Computed values

We ran transition-state theory on r2SCAN+rVV10 with PBEsol's prefactor on one Ru adatom at the triangular-microfaceted B step of the Pd(111) surface (remark: this method missed its lab check on barriers; the adatom is metastable, as it's lower once it enters or rearranges the surface; the slab's magnetism may be an artefact) and found that its rate per path of hopping along the step's foot (25 °C) is 560 s⁻¹, its rate per path of hopping along the step's foot (100 °C) is 48000 s⁻¹, its rate per path of hopping along the step's foot (250 °C) is 7.8e+06 s⁻¹ and its rate per path of hopping along the step's foot (400 °C) is 1.3e+08 s⁻¹. We ran transition-state theory on RPBE with r2SCAN+rVV10's prefactor on one Zr adatom at the triangular-microfaceted B step of the Ir(111) surface (remark: the same calculation in r2SCAN+rVV10 missed its lab check on barriers) and found that its rate per path of hopping along the step's foot (25 °C) is 6200 s⁻¹, its rate per path of hopping along the step's foot (100 °C) is 310000 s⁻¹, its rate per path of hopping along the step's foot (250 °C) is 2.7e+07 s⁻¹ and its rate per path of hopping along the step's foot (400 °C) is 3.3e+08 s⁻¹. We ran transition-state theory on PBEsol with r2SCAN+rVV10's prefactor on a lone Cu adatom at a square-microfaceted A step on Mg(0001) (remark: the same calculation in r2SCAN+rVV10 missed its lab check on barriers; the adatom is metastable, as it's lower once it enters or rearranges the surface) and found that its rate per path of hopping along the step's foot (25 °C) is 3600 s⁻¹, its rate per path of hopping along the step's foot (100 °C) is 230000 s⁻¹, its rate per path of hopping along the step's foot (250 °C) is 2.7e+07 s⁻¹ and its rate per path of hopping along the step's foot (400 °C) is 3.7e+08 s⁻¹. We ran transition-state theory on RPBE with PBEsol's prefactor on one Cr adatom at the triangular-microfaceted B step of the Hf(0001) surface (remark: the same calculation in r2SCAN+rVV10 missed its lab check on barriers; the search for paths was incomplete; a saddle lies slightly off the traced path) and found that its rate per path of hopping along the step's foot (25 °C) is 7.7e+08 s⁻¹, its rate per path of hopping along the step's foot (100 °C) is 3.9e+09 s⁻¹, its rate per path of hopping along the step's foot (250 °C) is 2.4e+10 s⁻¹ and its rate per path of hopping along the step's foot (400 °C) is 6.7e+10 s⁻¹. When a single Pt adatom at a step along the close-packed direction of Pt(100) is calculated with transition-state theory on RPBE with r2SCAN+rVV10's prefactor (remark: the same calculation in r2SCAN+rVV10 missed its lab check on barriers), the rate per path of hopping along the step's foot (25 °C) is 66 s⁻¹, the rate per path of hopping along the step's foot (100 °C) is 9200 s⁻¹, the rate per path of hopping along the step's foot (250 °C) is 2.6e+06 s⁻¹ and the rate per path of hopping along the step's foot (400 °C) is 5.8e+07 s⁻¹. When a lone Ta adatom at a step of Cu(100) whose edge runs along a close-packed row is calculated with transition-state theory on RPBE with r2SCAN+rVV10's prefactor (remark: the same calculation in r2SCAN+rVV10 missed its lab check on barriers; the adatom is metastable, as it's lower once it enters or rearranges the surface; functionals disagree on its spin), the rate per path of hopping along the step's foot (25 °C) is 620000 s⁻¹, the rate per path of hopping along the step's foot (100 °C) is 1.3e+07 s⁻¹, the rate per path of hopping along the step's foot (250 °C) is 4e+08 s⁻¹ and the rate per path of hopping along the step's foot (400 °C) is 2.7e+09 s⁻¹. When a lone Au adatom at a square-microfaceted A step on Ru(0001) is calculated with transition-state theory on r2SCAN+rVV10 with PBEsol's prefactor (remark: this method missed its lab check on barriers; the program warned about an electronic state; the slab's magnetism may be an artefact), the rate per path of hopping along the step's foot (25 °C) is 210000 s⁻¹, the rate per path of hopping along the step's foot (100 °C) is 5.7e+06 s⁻¹, the rate per path of hopping along the step's foot (250 °C) is 2.4e+08 s⁻¹ and the rate per path of hopping along the step's foot (400 °C) is 1.9e+09 s⁻¹.